{"formula": "hexagonal La2O3", "sg": "P-3m1", "case": "Si_La center, charge 0, spin 1/2, about Cs symmetry, nucleus: La with 7 O at 2.33 to 2.76 Å, 3.86 Å from the atom with the most spin, mean of 2 alike", "xc": "DD-PBE0 on HSE06 geometries", "remark": "hardly checked against measurements for such a metal; this charge is never the stable one; probably depends on the cell's size; the orbital term is left out, and may be large; the isotropic part lacks core polarization", "isotropic part of the ¹³⁹La hyperfine tensor [MHz]": 23.9, "¹³⁹La dipolar hyperfine term A_dip (A∥ = A_iso + 2A_dip) [MHz]": -0.38}